DFT results

unsupported 5-cation-layer Hf0.5Zr0.5O2 (111) slab cleaved from the centrosymmetric orthorhombic Pbcn phase, orientation referred to a 4.9 × 5.7 × 5.2 Å cell, alternate Hf and Zr planes, in-plane dimensions relaxed with areas kept as cut, clean slab
functional: LDA on r2SCAN+rVV10 geometries
remark: not checked against measurements; the film left that phase as it relaxed, and what it became depends on the search
surface excess energy per unit area relative to the parent crystal, averaged over both sides: 0.592 J/m2
ΔE vs. bulk monoclinic (P21/c): 373.1 meV per cation
magnitude of the vacuum-level step across the film: 0.01 eV